Calculated properties

With r2SCAN+U, we obtain for CsFeCrO4 [Pna21] a net magnetic moment of 0.43 μB per atom.

With HSEsol, we obtain for RbKPdAs₂ [Cmcm, No. 63] a net magnetic moment of 0.00 μB per atom.

Calculations on MnWO4 [Cmcm] with r2SCAN+U yield a net magnetic moment of 0.00 μB per atom.

Calculations on NiMnTeO₆ [P312, No. 149] with r2SCAN+U yield a net magnetic moment of 0.56 μB per atom.

Calculations on Y6PtI10 [P-1] with r2SCAN+rVV10 yield a net magnetic moment of 0.00 μB per atom.

With HSEsol, we obtain for BaAu₂S₂ [I4/mmm, No. 139] a net magnetic moment of 0.00 μB per atom.

Calculations on LiCd₂AlS₄ [I-4, No. 82] with HSEsol yield a net magnetic moment of 0.00 μB per atom.

With r2SCAN+U+rVV10, we obtain for Mn(HF₂)₂ [Fddd, No. 70] a net magnetic moment of 0.00 μB per atom.

Calculations on LiHoO₂ [P2₁/c, No. 14] with HSE06 (remark: 4f moments left out) yield a net magnetic moment of 0.00 μB per atom.

With PBE, we obtain for YCu2 [Imma] a net magnetic moment of 0.00 μB per atom.

With r2SCAN, we obtain for CaCrF₄ [I4/mcm, No. 140] (remark: the magnetic order is undecided) a net magnetic moment of 0.67 μB per atom.

With r2SCAN, we obtain for ThCoSi₂ [Cmcm, No. 63] a net magnetic moment of 0.00 μB per atom.

With HSE06, we obtain for TlFeCl₃F [Pm, No. 6] a net magnetic moment of 0.00 μB per atom.

With r2SCAN, we obtain for KLaMo₂O₈ [I-4, No. 82] a net magnetic moment of 0.00 μB per atom.

Calculations on Eu2GeO4 [P21] with r2SCAN yield a net magnetic moment of 2.00 μB per atom.

Calculations on NaVWCl6 [P312] with r2SCAN+U yield a net magnetic moment of 0.00 μB per atom.

With r2SCAN, we obtain for IrAgIn₄ [I4/mcm, No. 140] a net magnetic moment of 0.00 μB per atom.

With HSE06, we obtain for LiMg₂GaSe₄ [I-4, No. 82] a net magnetic moment of 0.00 μB per atom.

Calculations on AlCr₃S₆ [Pna2₁, No. 33] with r2SCAN yield a net magnetic moment of 0.90 μB per atom.

With r2SCAN, we obtain for HfNi₅ [F-43m, No. 216] a net magnetic moment of 0.25 μB per atom.

Calculations on K₄Na₂Ir₂O₇ [C2/m, No. 12] with r2SCAN yield a net magnetic moment of 0.00 μB per atom.

With r2SCAN+rVV10, we obtain for Cs7Th6Br6Cl25 [R-3] a net magnetic moment of 0.00 μB per atom.

With r2SCAN, we obtain for LiLuI4 [P2/c] a net magnetic moment of 0.00 μB per atom.

With PBE+U, we obtain for FeVO₄ (iron orthovanadate) [P-42₁m, No. 113] a net magnetic moment of 0.00 μB per atom.

Calculations on zircon-type samarium chromate(V) with PBE (remark: 4f moments left out) yield a net magnetic moment of 0.17 μB per atom.

With PBEsol, we obtain for CsBaNb2S6 [P-3m1] a net magnetic moment of 0.00 μB per atom.

Calculations on Fe2MoO4 [I41/a] with r2SCAN+U yield a net magnetic moment of 0.86 μB per atom. In experiments on Fe2MoO4 (inverse spinel, Fd-3m), the saturation moment per atom is 0.0257 μB (0 K).

With r2SCAN+rVV10, we obtain for GaTaO4 [P-42c] a net magnetic moment of 0.00 μB per atom.

Calculations on Cs₃PtH [Pm-3m, No. 221] with r2SCAN+rVV10 yield a net magnetic moment of 0.00 μB per atom.

With r2SCAN, we obtain for Rb₂AuAs [Cmcm, No. 63] a net magnetic moment of 0.00 μB per atom.

With rev-vdW-DF2, we obtain for AgAs4O6Br [R3m] a net magnetic moment of 0.00 μB per atom.

With r2SCAN, we obtain for Sc₆NiSi₃ [P6₃/m, No. 176] a net magnetic moment of 0.00 μB per atom.